Computed values

## calcium tin oxide [#148], +1% strain along [0001], no Poisson relaxation
RPBE results
theoretical lowest direct bandgap: 3.547 eV

## ordered W0.5Mo0.5Si2 [#3]
SevenNet-0 (machine-learned potential) results
cell volume per atom: 13.6 Å^3/atom

## MnIrIn2 [Fm-3m], at 3 GPa
DFT-PBE results
net spin moment: 0.99 Bohr magnetons per atom

## AlGa2P3O12 [#5]
HSE06@PBE results
theoretical bandgap energy: 6.55 eV